Simulation summary

HISS predicts that interstitial O near the a-SiO<sub>2</sub>/a-InGaZnO<sub>4</sub> interface (0.4 Å into the amorphous InGaZnO4 from interface 2, bonded to 1 O + 1 Si at charge +1, bonded to 1 Si + 1 Zn at charge -2) (remark: one site in one model; a metastable level in HSE06; the defect moves or rebonds away from this site; not converged with the cell's size; the same calculation in HSE06 missed its lab check) has an E<sub>t</sub> − E<sub>v</sub> (-1/-2), a-InGaZnO<sub>4</sub> of 1.91 eV.
r²SCAN predicts that V_O with NH added, near the amorphous Al<sub>2</sub>O<sub>3</sub>/amorphous InGaZnO<sub>4</sub> interface (0.6 Å into the amorphous Al2O3 from interface 1) (remark: one site in one model; one charge is only metastable; the glass itself may hold the carrier; the passivant doesn't stay bonded at the defect; the same calculation in HSE06 missed its lab check) has an E<sub>t</sub> − E<sub>v</sub> (+2/+1), a-InGaZnO<sub>4</sub> of 0.03 eV.
HISS gives V_O near the a-HfO<sub>2</sub>/a-InGaZnO<sub>4</sub> interface (1.1 Å into the amorphous HfO2 from interface 1) (remark: one site in one model; one charge is only metastable; the same calculation in HSE06 missed its lab check) an E<sub>t</sub> − E<sub>v</sub> (+1/0), a-InGaZnO<sub>4</sub> of 4.74 eV.